Simulation summary

A (0001) slab of hexagonal CoNi<sub>2</sub> [P6<sub>3</sub>/mmc, hexagonal] was studied in r2SCAN (remark: on (0001), nearest to Ni), where its r2SCAN activation energy for dissociation of adsorbed H<sub>2</sub>S equals 0.08 eV and its E<sub>TS</sub>(H<sub>2</sub>S dissociation, r²SCAN) equals -0.4 eV.